Computed values

| Formula | Symmetry | Theory | Remark | Result |
|---|---|---|---|---|
| LaAu₂Ga₂ | I4/mmm | PET-OMat-S (machine-learned potential) | without LO-TO splitting | highest-frequency Γ mode without LO–TO splitting 216 cm^-1 |
| Ca3Nb2O8 | C2/m | PBEsol | doubtful | hole effective mass (harmonic mean over directions) 2.392 mₑ |